VCd3 (Pm-3m) was studied in r²SCAN, where its C12 equals 63.82 GPa, its C44 equals 40.52 GPa, its largest on-site spin moment equals 2.708 Bohr magnetons, its isotropic Poisson ratio (VRH) equals 0.342, its isotropic aggregate V_P equals 3.611 km/s and its transverse wave speed c_T in a polycrystalline solid equals 1.770 km/s.